First-principles data

Within r2SCAN+rVV10, monoclinic CrBiK2Se4 (space group P2/m) is found to have an electrons per atom (filled shells, K 3p) of 6.0, a band centre from the valence band top (filled shells, K 3p) of -14.03 eV, an electrons per atom (filled shells, Bi 6s) of 2.0, a band centre from the valence band top (filled shells, Bi 6s) of -9.98 eV, an electrons per atom (filled shells, Bi 6p) of 2.3 and an electrons per atom (filled shells, Cr 3d) of 4.6.
Pd3Cu3B (space group Fd-3m) was studied in r2SCAN meta-GGA, where its electrons per atom (filled shells, Pd 4d) equals 9.3, its band centre from the Fermi level (filled shells, Pd 4d) equals -3.57 eV, its electrons per atom (filled shells, Cu 3d) equals 9.8, its band centre from the Fermi level (filled shells, Cu 3d) equals -2.70 eV, its electrons per atom (filled shells, B 2p) equals 2.3 and its band centre from the Fermi level (filled shells, B 2p) equals -4.84 eV.
Within r2SCAN meta-GGA, orthorhombic GaIn2Ti3 (space group Cmmm) is found to have a states at the Fermi level of 0.52 per eV per atom.
tetragonal AlPd4La2Si3 (space group P-4m2) was studied in r2SCAN meta-GGA, where its bulk modulus equals 125 GPa.